Simulation summary

When a free-standing 0.63 nm thick (110) film of RhAl (Pm-3m) (3 atomic layers, with 8 O atoms/nm² adsorbed in an ordered layer on the top face, 300 K, current along [1-10]) is calculated with PBEsol on rescaled r²SCAN geometries (remark: not checked against measurements), the ballistic conductance per width (Fermi level shifted by -0.2 eV) is 3.72 G₀/nm, the ballistic conductance per width (Fermi level shifted by -0.1 eV) is 3.19 G₀/nm, the ballistic conductance per width (Fermi level shifted by +0.1 eV) is 3.09 G₀/nm and the ballistic conductance per width (Fermi level shifted by +0.2 eV) is 3.19 G₀/nm.